Calculated properties

- Ge diffusion along the Σ11 symmetric tilt grain boundary of fcc Rh with boundary plane (113) and tilt axis [1-10]: PBEsol (remark: the same calculation in r2SCAN missed its lab check) energy of substitutional Ge above the most favourable Ge configuration there 0.00 eV, energy of the Ge_Rh–V_Rh pair relative to the most stable Ge state there 1.50 eV, energy of the Ge interstitial/interstitialcy relative to the lowest-energy Ge configuration there 2.39 eV
- freestanding (111)-oriented monoclinic Hf0.5Zr0.5O2 (P21/c) thin film with a thickness of 5 cation layers, Hf and Zr in alternate planes, with 3 NH3 taken up on each face per 49 Å² cell: PBEsol on r2SCAN+rVV10 geometries (remark: not checked against measurements) specific surface energy (mean of both faces, relative to the crystal and free NH3 at 0 K) 0.3 J m⁻², relative energy ΔE taking the bulk m-phase (P21/c) and isolated NH3 at 0 K as zero 100.6 meV per cation
- Ti(CH3)Cl3···CH3 pre-reaction complex for gas-phase abstraction leading to Ti(CH2)Cl3 + CH4, doublet: ωB97M-V//ωB97X-D3(BJ) (remark: not checked against measurements) ΔH(298 K) relative to separated reactants -3.2 kJ/mol
- hydroxylated α-Al2O3(0001), with 15.3 bridging OH per nm², band of the rock of CH3 bonded to Al (mixed with the bend of OH bonded to two Al; the lower in wavenumber of 2 such; one mode per cell) at the reacting site after the step O-SiMe3* + AlMe3 → O-AlMe2* + SiMe4 (earlier: SiMe3(NMe2) binds at O-H and loses NMe2 as HNMe2), 1.4 nm² cell: PBEsol (remark: not checked against measurements; the product may have lower forms; less sure, as it couples to atoms that were held) integrated IR absorption intensity per cell, polarised along the surface normal 7.6 km/mol
- gaseous MoSCl2, name: dichlorosulfidomolybdenum: G0W0@ωB97X-D3(BJ)//ωB97X-D3(BJ) (remark: not checked against measurements) electron binding energy of occupied level 1, numbered downward from the highest with degenerate levels taken together 9.1 eV, electron binding energy of occupied level 2, numbered downward from the highest with degenerate levels taken together 9.8 eV, electron binding energy of occupied level 3, numbered downward from the highest with degenerate levels taken together 10.9 eV, electron binding energy of occupied level 4, numbered downward from the highest with degenerate levels taken together 11.5 eV, electron binding energy of occupied level 5, numbered downward from the highest with degenerate levels taken together 11.6 eV, electron binding energy of occupied level 6, numbered downward from the highest with degenerate levels taken together 11.8 eV
- P42/nmc tetragonal ZrO2:(Al,Cl), Al on 3.12% of cation sites, Cl on 1.56% of anion sites, stress-free, one quasi-random Zr31AlO63Cl cell: r2SCAN+rVV10 (remark: not checked against measurements) mean optical dielectric constant 5.05
- α-quartz SiO2 [P3221], Al on Si's site next to interstitial Na, charge +1, spin 1/2, about C1 symmetry, nucleus: Na with 6 O at 2.18 to 2.55 Å, part of the defect, 3.45 Å from the atom with the most spin: PBEsol on HSE06 geometries (remark: HSE06, which gave the structure, may spread the hole too far) ²³Na NQCC -5.08 MHz, spin density integrated over the atom's Voronoi cell 0.000 electrons
- 4H-SiC(0001):H (1 ML H on the top Si layer) after substitution of 6.1 H nm⁻² by Br, removal of one surface atom as SiBr4(g), 0.98 nm² cell: r2SCAN+rVV10 (remark: not checked against measurements; an upper bound; on the hexagonally stacked one of this polytype's two terraces) removal energy at the easiest site found, with any ligands taken from the surface 8.75 eV
- sphalerite-type Zn0.67Mg0.33O with Hf occupying 4.17% of the cation sublattice and compensating vacancies occupying 4.17% of it, stress-free, one quasi-random Zn28Mg16Hf2O48 cell: r2SCAN+rVV10 effective coordination number around Zn 3.9, mean bond length around Zn 1.968 Å, effective coordination number around Mg 3.9, mean bond length around Mg 1.955 Å, effective coordination number around Hf 4.4, mean bond length around Hf 2.017 Å
- gaseous SF2Br, name: bromodifluorosulfur: G0W0@ωB97X-D3(BJ)//ωB97X-D3(BJ) (remark: not checked against measurements) electron binding energy of occupied level 1, numbered downward from the highest with degenerate levels taken together 10.6 eV, electron binding energy of occupied level 2, numbered downward from the highest with degenerate levels taken together 11.8 eV, electron binding energy of occupied level 3, numbered downward from the highest with degenerate levels taken together 11.9 eV, electron binding energy of occupied level 4, numbered downward from the highest with degenerate levels taken together 12.4 eV, electron binding energy of occupied level 5, numbered downward from the highest with degenerate levels taken together 12.5 eV, electron binding energy of occupied level 6, numbered downward from the highest with degenerate levels taken together 12.8 eV
- amorphous Ga-Zn-O with Ga:Zn = 2:1, Ga atom (bonded to 4 O; 3.94 Å from the defect) at an O vacancy (charge 0; the missing O was bonded to 2 Ga and 1 Zn; nearest metals Zn at 1.3 Å, Ga at 1.6 Å, Ga at 2.8 Å, Ga at 3.2 Å and Ga at 3.5 Å): r2SCAN (remark: not checked against measurements; a learned potential made the glass; includes a lasting rearrangement of the glass; with the core hole its sign may differ) initial-state Ga 1s core-level binding energy shift relative to the Ga average in the defect-free film 0.12 eV, initial-state Ga 1s core-level shift (CLS) from the same atom's binding energy in the pristine structure -0.03 eV
- cluster-model (Si10, H-capped, (111)-like) corner SiH-Si bond under oxidation by ClO⁻ in aqueous solution, 3 further explicit waters, etchant at 1 mol/L, multistep oxidation: ωB97M-V/SMD//B3LYP-D4 (remark: this method missed its lab check; only the oxidant's O transfer was searched, and its Cl transfer may be much faster) Gibbs energy of activation at 25 °C taken as the largest increase from the reactants or any preceding minimum 61.1 kJ/mol, per-bond log10 TST rate (rate in s⁻¹) for 1 M etchant at T = 25 °C 2.1, log_10 of the second-order transition-state theory rate constant per bond in M⁻¹ s⁻¹ (25 °C, dilute limit) 2.1
- AlN(0001) with its top Al layer fully capped by OH and H2O in a 3:1 ratio, surface O atom (bonded to H and Al, and to Al of the adsorbate; level with the adsorbate-free surface's top heavy atom; one of 3 alike) beside intact adsorbed AlCl3, coverage 1.00 per nm²: r2SCAN+rVV10 (remark: the slab has an unscreened polarization field; the surface is metastable, as it has a lower form; a bond of the surface opens) bonded O–H distance 0.97 Å, bonded O–Al distance 1.77 Å, O–Al bond length to the adsorbate 1.96 Å
- MgO(100), clean surface, band of the rock of CH3 bonded to Si (the highest in wavenumber of 3 such; 2 modes per cell) at the reacting site after the step SiMe3(NMe2) → SiMe3* + NMe2*, 1.4 nm² cell: HSE06-D3(BJ) (remark: not checked against measurements; the product may have lower forms) integrated IR absorption intensity per cell, polarised along the surface normal 110 km/mol
- wurtzite GaN [P63mc], Fe incorporated on the Ga sublattice paired with interstitial Be, charge +2, spin 5/2, about Cs symmetry, nucleus: Ga with 4 N at 1.94 to 1.96 Å, 3.22 Å from the atom with the most spin, mean of 2 alike: r2SCAN on HSE06 geometries (remark: the isotropic part lacks core polarization; in a test radical the isotropic part was over 25% off the all-electron value) Fermi contact term for ⁶⁹Ga 5.75 MHz, b(⁶⁹Ga) (axial hf term, A∥ = a + 2b) 1.14 MHz
- β-Ga2O3 [C2/m], Fe on Ga's site next to interstitial Li, charge +1, spin 5/2, on the Ga site with 6 O at a mean 2.00 Å, about C1 symmetry, nucleus: Fe with 6 O at 1.94 to 2.15 Å, part of the defect and with the most spin: DD-PBE0 on HSE06 geometries spin density integrated over the atom's Voronoi cell 4.330 electrons
- bare m-ZrO2(-111) surface, C atom (bonded to 3 H and N; one of 6 alike) of intact adsorbed SiH(NMe2)3, coverage 0.75 per nm²: HSE06 ΔSCF on r2SCAN+rVV10 geometries (remark: its lab check passed, but had no case like this) C 1s core-level binding energy (CLBE, from the surface's pre-adsorption vacuum level, aligned to one measured peak) 290.59 eV
- surface reaction AlI3* → AlI2* + I* over NiAl(110) (Al/Ni termination) at an iPr-amd coverage of 1.2 per nm², 1.64 nm² cell, iPr-amd: N,N'-diisopropylacetamidinate: optB88-vdW//rev-vdW-DF2 (remark: the same calculation in rev-vdW-DF2 missed its lab check on clean surfaces' barriers; no saddle was found on the path; the top lies below the separated reactants or products) maximum energy along the proposed reaction path, relative to the gas-phase reactant -1.92 eV
- antiparallel bilayer of H-WTe2 on HfS2 in AbC CbC stacking, sites lettered from the bottom, anions in capitals, strained to a common lattice: rev-vdW-DF2 (remark: not checked against measurements; rough, as the gap is nearly or fully closed; sensitive to the choice of valence shells) energy relative to AbC AcA stacking 85.13 meV per unit cell, vertical separation between the closest atomic planes of neighboring layers 3.753 Å
- gaseous GeH3F, name: fluorogermane: G0W0@ωB97X-D3(BJ)//ωB97X-D3(BJ) (remark: not checked against measurements) electron binding energy of occupied level 4, numbered downward from the highest with degenerate levels taken together 35.8 eV
- reaction CH3OH* → CH3* + OH* on Ru(0001) precovered with 3.1 Me-amd per nm², 1.59 nm² cell, Me-amd: N,N'-dimethylacetamidinate: harmonic transition-state theory on RPBE//rev-vdW-DF2 (remark: the barrier may be too low, as DFT didn't follow the whole path) log10 of the reverse reaction rate per site in s⁻¹ at unit coverages and 300 °C 0.0, log₁₀ of the reaction probability per gas-surface collision at 300 °C, without blocking by the layer -22.9
- O-site Cl in amorphous In-Ga mixed oxide ([In]:[Ga] = 3:1), at an O site originally bonded to In at 2.15 Å, In at 2.16 Å, In at 2.17 Å, In at 2.21 Å: DD-PBE0 (remark: a learned potential made the glass; not checked against measurements; one site in one model; includes a lasting rearrangement of the glass) Fermi level, counted upwards from the conduction band minimum, at which the ion takes two electrons and parts into a neutral O vacancy and a distant ion (charge +1) 0.78 eV
- (001) surface of monoclinic HfO2, hydroxylated with 7.6 bridging OH per nm², reaction O-H* + BCl3 → O-BCl2* + HCl (first ligand exchange), 1.06 nm² cell: r2SCAN+rVV10 highest occupied level of the slab relative to the vacuum level before the reaction -7.11 eV, lowest unoccupied eigenvalue of the slab prior to the step (E_vac = 0) -2.31 eV, highest occupied level of the slab relative to the vacuum level after the reaction and removal of any gaseous product -7.46 eV, slab LUMO energy relative to vacuum after the reaction step (any gaseous product removed) -3.06 eV
- Zr-doped 2H-MoS2 (P63/mmc) with 2% of Mo sites substituted (3.7×10²⁰ cm⁻³), bulk layered crystal, periodic array of neutral dopants, at the undoped r2SCAN+rVV10 lattice, site symmetry -6m2: r2SCAN+rVV10 (remark: not checked against measurements) average bond length around Zr 2.511 Å, Zr offset from the regular lattice position 0.00 Å, average distance from the original host atom to its nearest neighbors before substitution 2.405 Å
- amorphous Si2N2O with 1.7 NH2, 3.4 OH and 3.4 NH per nm², Cl atom (bonded to Hf; one of 4 alike) of intact adsorbed HfCl4, coverage 0.85 per nm²: PBEsol ΔSCF on r2SCAN+rVV10 geometries (remark: its lab check passed, but had no case like this; one small patch, and a learned potential made the glass; the surface is metastable, as it has a lower form) Cl 2p3/2 core-level binding energy (CLBE, from the surface's pre-adsorption vacuum level, aligned to one measured peak) 203.64 eV
- β-phase Si3N4 (0001) surface functionalized with OH at 6.0 groups/nm² and NH at 6.0 groups/nm², etch step (*N)2(*NH)Si(OH) + HF(g) + NH3(g) → (*N)2(*NH)SiF + H2O(g) + NH3(g) (HF replacing OH, with NH3 as the proton's relay), 1.50 nm² cell: HSE06-D3(BJ)//r2SCAN+rVV10 (remark: not checked against measurements; the surface is metastable, as it has a lower form) reaction energy ΔEr (free reactants → free products) -0.26 eV, final-state energy relative to the separated reactants (products still adsorbed) -1.33 eV, ΔE_des for removal of both gas-phase products 1.06 eV
- GeSe2 (amorphous), one H2O molecule: PBE0-D3(BJ) on r2SCAN+rVV10 geometries (remark: not checked against measurements; a learned potential made the glass; in some cells a lower path may be missing, or the top is approximate, as no saddle converged, or one of the path's saddles is unconfirmed, so the barrier may be too low) permeation energy barrier ΔE_perm (top of the easiest pathway through the glass, with the free gas as zero), median value for 5 cells -0.02 eV, overall diffusion barrier along the optimal minimum-energy path (MEP) through the glass, referenced to the lowest-energy site (5-cell median) 0.57 eV
- reaction Si(OH)2F-OH + F⁻ (Si–O cleavage, aq), 3 further explicit waters, etchant at 1 mol/L, associative path: ωB97M-V/SMD//B3LYP-D4 (remark: this method missed its lab check) electronic energy of TS2 (Si-O bond cleavage and H transfer) relative to the separated reactants -2.6 kJ/mol, electronic energy of the exit-channel complex relative to the separated-reactant asymptote -56.0 kJ/mol
- an extra C atom in amorphous MoN, mean over cells, at the most stable site: r2SCAN (remark: a most stable site has a host atom moved to another place, and a lower one may have been missed; a learned potential made the glass) first-neighbour distance of C 2.05 Å, number of nearest neighbors of C 5.7
- In at the coincidence interface between Ru(0001) and bcc Ta(110), one solute atom per 0.76 nm², matched at 6:5 surface cells, rotated by 19.5°, Ta strained by 0.2% and -1.8%: r2SCAN (remark: not checked against measurements; an idealized interface, with no sites tried inside the Ta; the conductor would break within itself first) impurity segregation energy at the cleaved Ta surface with respect to a substitutional site in the Ru bulk (negative values favour segregation) -1.56 eV
- amorphous In-Zn-O with In:Zn = 2:1, O atom (bonded to 3 In and 1 Zn; 3.51 Å from the defect) at an O vacancy (charge 0; the missing O was bonded to 3 In; nearest metals In at 1.7 Å, In at 2.1 Å, In at 3.4 Å, In at 3.6 Å and In at 3.8 Å): HSE06 on r2SCAN geometries (remark: such values missed their lab check; a learned potential made the glass; it may ionize in a larger cell) ¹⁷O NMR quadrupolar coupling parameter C_Q 1.75 MHz
- elementary step CH3CHCH* + * → CH3CCH* + H* on Mo5Si3(110) with Si termination: RPBE//rev-vdW-DF2 intrinsic activation energy of the surface step, from the adsorbed reactant 0.81 eV